Crystal	Symmetry	System	experiment	Theory	Remark	Result
ZnGaInO$_{4}$	#10	nearest-neighbor V$_{\mathrm{Ga}}$–V$_{\mathrm{O}}$ pair, ordered cation arrangement, at the O site with 2 Ga and 2 Zn nearest neighbours, mean distance 1.99 Å, net magnetization 1 μB in charge state +2 and 2 μB in charge state +1, metastable structure in charge state +2	-	hybrid DFT (HSE06)	may be a broken-symmetry spin state; one charge is never the lowest (negative U)	charge-state transition level (2+/1+) referenced to the VBM 0.33 eV; charge-state transition level (2+/1+) under the CBM 2.69 eV
isolated P adatom on an unsupported hBN monolayer	-	-	-	r²SCAN+rVV10	such values missed their lab check	charge-state transition level (1+/0) referenced to the VBM 0.31 eV; ε(+1/0) − E$_{vac}$ -5.73 eV; charge-state transition level (0/1−) referenced to the VBM 3.52 eV; ε(0/-1) − E$_{vac}$ -2.52 eV
beta-SiC	-	B$_{\mathrm{C}}$ center	SiC (3C, F-43m): defect level above the valence band = 0.3 eV (for B, acceptor, shallow boron level), defect level above the valence band = 0.3 eV (for B, acceptor, shallow level)	r²SCAN with HSE06 band edges + a polaron self-interaction correction	may be too deep; this method missed its lab check	charge-state transition level (0/1−) referenced to the VBM 0.79 eV; charge-state transition level (0/1−) under the CBM 1.44 eV
zinc-blende ZnSe	F-43m	Ti on Zn's site	-	G0W0 from r²SCAN + r²SCAN relaxation energies	less sure for a partly filled d or f shell; the host's gap may be too narrow; not converged with the cell's size; not checked against measurements	charge-state transition level (2+/1+) referenced to the VBM 0.92 eV
O on Se's site in free-standing monolayer SnSe (puckered)	-	-	-	r²SCAN+rVV10	one charge is never the lowest in HSE06 (negative U); such values missed their lab check	charge-state transition level (0/1−) referenced to the VBM 1.49 eV; charge-state transition level (0/1−) under the CBM -0.11 eV; ε(0/-1) − E$_{vac}$ -3.16 eV; charge-state transition level (1−/2−) referenced to the VBM 1.47 eV; charge-state transition level (1−/2−) under the CBM -0.08 eV; ε(-1/-2) − E$_{vac}$ -3.18 eV
Ta_W with an adjacent S vacancy in freestanding single-layer 2H-WS$_{2}$	-	-	-	hybrid DFT (HSE06)	such values missed their lab check	charge-state transition level (1+/0) referenced to the VBM -0.27 eV; charge-state transition level (1+/0) under the CBM 2.63 eV; ε(+1/0) − E$_{vac}$ -6.38 eV; charge-state transition level (0/1−) referenced to the VBM 0.65 eV; charge-state transition level (0/1−) under the CBM 1.71 eV; ε(0/-1) − E$_{vac}$ -5.46 eV
tetragonal perovskite TiPbO$_{3}$	-	Mo$_{\mathrm{Pb}}$ center	-	r²SCAN with HSE06 band edges	less sure for a partly filled d or f shell; the host's gap is unsure	charge-state transition level (4+/3+) referenced to the VBM 0.97 eV; charge-state transition level (4+/3+) under the CBM 2.08 eV; charge-state transition level (3+/2+) referenced to the VBM 1.37 eV; charge-state transition level (3+/2+) under the CBM 1.69 eV
hexagonal La2O3	P-3m1	Cr on La's site	-	hybrid DFT (HSE06)	less sure for a partly filled d or f shell; r2SCAN misplaces the host's 4f levels; the host's gap may be too narrow; this method missed its lab check	charge-state transition level (3+/2+) referenced to the VBM 0.97 eV; charge-state transition level (3+/2+) under the CBM 4.31 eV; charge-state transition level (2+/1+) referenced to the VBM 1.31 eV; charge-state transition level (2+/1+) under the CBM 3.96 eV; charge-state transition level (1−/3−) referenced to the VBM 4.75 eV; charge-state transition level (1−/3−) under the CBM 0.52 eV
ferroelectric orthorhombic ZrO$_{2}$	-	Ru$_{\mathrm{Zr}}$ center	-	DD-RSH-CAM	less sure for a partly filled d or f shell	charge-state transition level (2−/4−) referenced to the VBM 5.26 eV; charge-state transition level (2−/4−) under the CBM 1.21 eV
vacancy of P in free-standing monolayer phosphorene	-	-	-	r²SCAN+rVV10	depends on the cell's size; the carrier is lower when delocalised; such values missed their lab check	charge-state transition level (1+/0) referenced to the VBM -0.43 eV; charge-state transition level (1+/0) under the CBM 1.46 eV; ε(+1/0) − E$_{vac}$ -5.62 eV
rhombohedral TiBaO$_{3}$	-	Ga$_{\mathrm{Ba}}$ center	-	DD-RSH-CAM	this method missed its lab check	charge-state transition level (1+/1−) referenced to the VBM 3.75 eV; charge-state transition level (1+/1−) under the CBM 1.55 eV
C	Fd-3m	vacancy of C, net spin 0 μB at charge 0 and 1 μB at charge -1, in a metastable form at charge -1	-	hybrid DFT (HSE06)	the spin is unsure; may be a broken-symmetry spin state	charge-state transition level (0/1−) referenced to the VBM 2.58 eV; charge-state transition level (0/1−) under the CBM 2.71 eV
substitutional defect Ta_Mo in an unsupported 2H-MoSe$_{2}$ sheet one monolayer thick	-	-	-	hybrid DFT (HSE06)	such values missed their lab check	charge-state transition level (0/1−) referenced to the VBM 0.57 eV; charge-state transition level (0/1−) under the CBM 1.41 eV; ε(0/-1) − E$_{vac}$ -5.16 eV
Al$_{7}$ScN$_{8}$	#8	P$_{\mathrm{i}}$ center, atomically ordered alloy	-	hybrid DFT (HSE06)	a lower state may be missing; the host's gap may be too narrow; this method missed its lab check	charge-state transition level (0/1−) referenced to the VBM 3.55 eV; charge-state transition level (0/1−) under the CBM 1.83 eV
isolated nitrogen adatom on an unsupported 2H-MoTe$_{2}$ monolayer	-	-	-	r²SCAN+rVV10	the same atoms are lower as another defect; such values missed their lab check	charge-state transition level (2+/1+) referenced to the VBM -0.38 eV; charge-state transition level (2+/1+) under the CBM 1.55 eV; ε(+2/+1) − E$_{vac}$ -5.46 eV; charge-state transition level (1+/0) referenced to the VBM 0.30 eV; charge-state transition level (1+/0) under the CBM 0.87 eV; ε(+1/0) − E$_{vac}$ -4.78 eV
interstitial Mo atom in amorphous hydrogenated silicon nitride, a-SiN:H, containing 20 at.% H	-	lowest-energy site per supercell, averaged over supercells	-	DD-PBE0 on r²SCAN geometries	not checked against measurements; the glass is a bond-switching model; the guest binds to a flaw of the glass in some cells	charge-state transition level (3+/2+) referenced to the VBM 1.88 eV
monoclinic HfO$_{2}$	#14	Ta$_{\mathrm{i}}$ center, net spin moment: 1 μB for charge 0, 0 μB for charge -1	-	HISS	this method missed its lab check	charge-state transition level (0/1−) referenced to the VBM 5.81 eV; charge-state transition level (0/1−) under the CBM 0.77 eV
MgO	Fm-3m	B on O's site	-	r²SCAN with HSE06 band edges	the host's gap may be too narrow	charge-state transition level (0/1−) referenced to the VBM 5.03 eV; charge-state transition level (0/1−) under the CBM 1.50 eV; charge-state transition level (1−/2−) referenced to the VBM 6.05 eV; charge-state transition level (1−/2−) under the CBM 0.49 eV
diamond cubic Si	Fd-3m	Cl on Si's site, in its lowest form at each charge	-	hybrid DFT (HSE06)	the spin is unsure	charge-state transition level (2+/1+) referenced to the VBM 0.16 eV; pressure coefficient of the (+2/+1) transition level relative to the valence band maximum -1 meV/GPa; pressure coefficient of E$_{C}$ − ε(+2/+1) -17 meV/GPa
Hf adatom on a freestanding 1T-phase HfSe$_{2}$ monolayer	-	-	-	rev-vdW-DF2	depends on the cell's size; such values missed their lab check	charge-state transition level (1−/2−) referenced to the VBM 0.88 eV; charge-state transition level (1−/2−) under the CBM -0.32 eV; ε(-1/-2) − E$_{vac}$ -4.81 eV
ferroelectric TaLiO$_{3}$	#161	La$_{\mathrm{Ta}}$ center	-	G0W0 from r²SCAN + r²SCAN relaxation energies	less sure for a partly filled d or f shell; an unsure finite-size correction; the host's gap is unsure; not converged with the cell's size; not checked against measurements	charge-state transition level (4+/2+) referenced to the VBM 1.15 eV
β-Si$_{3}$N$_{4}$	#176	Ag$_{\mathrm{i}}$ center, net spin moment: 0 μB for charge -1, 1 μB for charge -2	-	DD-r²SCAN	one charge is never the lowest (negative U)	charge-state transition level (1−/2−) referenced to the VBM 6.01 eV; charge-state transition level (1−/2−) under the CBM 0.94 eV
O_i in a-In-Ga-O (In:Ga = 3:1)	-	at a site where it rests at charge 0 as a peroxide ion, with O bonded to In at 2.12 Å, In at 2.13 Å, In at 2.63 Å, and O bonded to In at 2.16 Å, In at 2.41 Å, In at 2.54 Å	-	hybrid DFT (HSE06)	a learned potential made the glass; not checked against measurements, and a related check on crystals missed; one site in one model	charge-state transition level (0/2−) referenced to the VBM 1.70 eV
ZrHfO$_{4}$	#7	Si$_{\mathrm{Hf}}$ center, chemically ordered alloy, most stable configuration at every charge state	-	DD-r²SCAN	not checked against measurements	charge-state transition level (1+/0) referenced to the VBM 1.46 eV; pressure coefficient of the (+1/0) transition level relative to the valence band maximum 6 meV/GPa; pressure coefficient of E$_{C}$ − ε(+1/0) 8 meV/GPa
Dy2O3	Ia-3	interstitial Ta	-	hybrid DFT (HSE06)	a lower state may be missing; spin-orbit coupling matters here, and is left out; less sure for a partly filled d or f shell; the host's gap may be too narrow; this method missed its lab check	charge-state transition level (2+/1+) referenced to the VBM 4.21 eV; charge-state transition level (2+/1+) under the CBM 1.26 eV; charge-state transition level (1+/0) referenced to the VBM 4.58 eV; charge-state transition level (1+/0) under the CBM 0.89 eV; charge-state transition level (0/1−) referenced to the VBM 5.09 eV; charge-state transition level (0/1−) under the CBM 0.38 eV
B-Ta$_{2}$O$_{5}$	-	Mn$_{\mathrm{Ta}}$ center	-	hybrid DFT (HSE06)	less sure for a partly filled d or f shell; the carriers may be the host's own; a charge may not be stable; the host's gap is unsure; this method missed its lab check	charge-state transition level (2+/1+) referenced to the VBM 0.48 eV; charge-state transition level (2+/1+) under the CBM 4.28 eV
CuAu-I AlGaAs$_{2}$	-	Mo$_{\mathrm{Al}}$ center, atomically ordered alloy	-	hybrid DFT (HSE06)	less sure for a partly filled d or f shell	charge-state transition level (1+/0) referenced to the VBM 0.97 eV; charge-state transition level (1+/0) under the CBM 0.88 eV; charge-state transition level (0/1−) referenced to the VBM 1.58 eV; charge-state transition level (0/1−) under the CBM 0.27 eV
wurtzite AlN	#186	Si$_{\mathrm{i}}$ center	-	G0W0 from r²SCAN + r²SCAN relaxation energies	a lower state may be missing; the host's gap may be too narrow; not converged with the cell's size; not checked against measurements	charge-state transition level (0/1−) referenced to the VBM 4.41 eV; charge-state transition level (1−/2−) referenced to the VBM 5.08 eV
wurtzite GaN	#186	F$_{\mathrm{N}}$ center, net spin moment: 1 μB for charge +1, 0 μB for charge 0	-	DFT (r2SCAN)	one charge is never the lowest (negative U); this method missed its lab check	charge-state transition level (1+/0) referenced to the VBM 1.91 eV; charge-state transition level (1+/0) under the CBM 0.45 eV
an adatom of Au on free-standing monolayer 1T-SnS2	-	-	-	r²SCAN+rVV10	such values missed their lab check	charge-state transition level (2+/1+) referenced to the VBM -0.85 eV; charge-state transition level (2+/1+) under the CBM 2.80 eV; ε(+2/+1) − E$_{vac}$ -7.96 eV; charge-state transition level (1+/0) referenced to the VBM 1.40 eV; charge-state transition level (1+/0) under the CBM 0.55 eV; ε(+1/0) − E$_{vac}$ -5.71 eV
a vacancy of Se beside a vacancy of Se across the layer in free-standing monolayer 1T-PtSe2	-	-	-	r²SCAN+rVV10 + SOC	an unsure charge correction; such values missed their lab check	charge-state transition level (2+/1+) referenced to the VBM -0.78 eV; charge-state transition level (2+/1+) under the CBM 2.18 eV; ε(+2/+1) − E$_{vac}$ -6.53 eV
α-quartz SiO$_{2}$	#154	nearest-neighbor Mg$_{\mathrm{Si}}$–Sn$_{\mathrm{Si}}$ pair, net spin moment: 1 μB for charge +1, 0 μB for charge 0	-	DFT (r2SCAN)	it has rearranged away from the named sites; the same atoms are lower as another defect; this method missed its lab check	charge-state transition level (1+/0) referenced to the VBM 0.78 eV; charge-state transition level (1+/0) under the CBM 5.82 eV